short-circuited NiSi2(111)/Al0.67Sc0.33N(0001)/NiSi2(111) capacitor with a wurtzite film and Si-terminated electrodes, 8 cation planes thick, ordered alloy with zigzag chains of the rarer cation, fluorite-type NiSi2 strained to fit the film, abrupt single-domain model, at the interface that the polarization points toward | r2SCAN+rVV10 (remark: not checked against measurements) | areal density of contacts from the film's Al to the electrode's Si 7.2 per nm² | shortest length of contacts from the film's Al to the electrode's Si 2.62 Å | mean length of contacts from the film's Al to the electrode's Si 2.65 Å | areal density of contacts from the film's Sc to the electrode's Si 8.4 per nm² | shortest length of contacts from the film's Sc to the electrode's Si 2.73 Å | mean length of contacts from the film's Sc to the electrode's Si 3.03 Å